{"compound": "rhombohedral Ga4As3Sb", "space_group": "R3m", "system": "(0001)-plane biaxial strain: -2.4%", "method": "GFN1-xTB (tight binding)", "strain energy per atom [meV atom⁻¹]": 10.91, "average in-plane stress (tensile positive) [GPa]": -2.974}
{"compound": "triclinic Sn4Ge4Te9S3", "space_group": "P1", "system": "-3% axial strain in the [100] direction", "method": "LDA", "remark": "doubtful: it includes the strain energy of another functional's geometry", "strain energy per atom [meV atom⁻¹]": -2.586}